Calculated properties

PW91 predicts that AlCuCo (F-43m) (biaxially strained by +1% in the (111) plane) has a magnetic moment of 0.3 μB per atom. r2SCAN meta-GGA predicts that Cr2TlLi3F12 (P-3) has a magnetic moment of 0.3 μB per atom. DFT (PBEsol) predicts that Co3Ti3Ge2Si (P-62m) (biaxially strained by -1% in the (0001) plane) has a magnetic moment of 0.0 μB per atom. AM05 predicts that AlNi3Fe3Sb (Amm2) (biaxially strained by +1.5% in the (001) plane) has a magnetic moment of 0.8 μB per atom. vdW-DF2 gives Co2Pd (Immm) (remark: doubtful: it relaxed to a cell whose proportions differ from the given one's by over 8%) a magnetic moment of 1.3 μB per atom. HSE06 hybrid DFT gives FeIn2S4 (Fd-3m) (+3.6% uniaxial strain along [001], other dimensions held) a magnetic moment of 0.6 μB per atom. DFT (PBEsol) predicts that Pb2MnCa (I4/mmm) (remark: not the ground state) has a magnetic moment of 1.0 μB per atom. DFT-LDA gives NaMnVF6 (P42nm) (+0.5% biaxial strain in the (001) plane) a magnetic moment of 0.8 μB per atom.